Calculated properties

Crystal, Symmetry, System, Method, Calculated smallest direct gap [eV]
Rb₂NaAgTiSe₄, C222, under 4 GPa, HSE06, 2.131
osmium tetroxide (OsO₄), I-42m, under 8 GPa, rVV10, 2.824